Computed values

Compound  Symmetry  System  Method  Remark  Result
Ba3Ca3Bi2SbH3  R32  -  LDA  -  theoretical E_gap 0.65 eV
VS2  R-3m  -  rVV10  not the ground state; doubtful  mean atomic volume 17.9 Å³/atom
hexagonal VRuGe  P-6m2  -  HSE06  -  theoretical E_gap 0.00 eV
rhombohedral NaBi2TaO6  R3  biaxially strained by +1.5% in the (10-10) plane  HSEsol  -  theoretical minimum direct energy gap 4.277 eV
rhombohedral LaPd2Si  R-3m  lattice fixed to that of LaPd2Ga  r2SCAN  -  ⟨dNN⟩ 2.708 Å; average distance from the Si site to its 6 nearest neighbors 2.605 Å
tetragonal YTiS  P4/nmm  -  TM  -  electronic DOS in a window of about ±0.2 eV centered on the Fermi energy 0.631 states/eV per atom; DOS spin polarization near EF -53.24 %; largest local spin magnetic moment μ_spin 0.503 μB
trigonal CdHgZn2Se4  P3m1  -  HSE06  -  lowest ω_opt(Γ) (< 0 if imaginary) 24.75 cm-1
trigonal Ta3MoSi2C2  P3m1  lattice fixed to that of Ta3MoGa2C2  PBEsol  -  theoretical E_gap 0.00 eV